BaSrHfTiO6 (space group F-43m, No. 216), biaxially strained by -0.75% in the (001) plane by PBEsol → average volume per atom 12.9 Å^3/atom
Ta3VO10 (space group Pm, No. 6), uniaxially strained by -1% along [100] by PBE → average volume per atom 13.7 Å^3/atom